Calculations on Ag(001) on HfO2(−111) (baddeleyite type) with r2SCAN+rVV10 yield a spacing of 1.94 Å. Calculations on Cr(110) on scheelite-type PbWO4(101) with r2SCAN+rVV10 yield a spacing of 1.27 Å. With r2SCAN+rVV10, we obtain for Nb(110) on ZrO2(110) (polar orthorhombic hafnia structure) a spacing of 1.51 Å. With r2SCAN+rVV10, we obtain for In(101) on Al2O3(01−12) (corundum type) a spacing of 2.47 Å.